First-principles data

When Fe2 O5 Sr1 (space group Pbam) is calculated with r²SCAN+U, the calculated lowest direct bandgap is 0.47 eV.

When SCBO (space group I-42m) is calculated with HSE06, the HSE06-calculated average altermagnetic (AM) splitting of opposite-spin bands is 0.048 eV.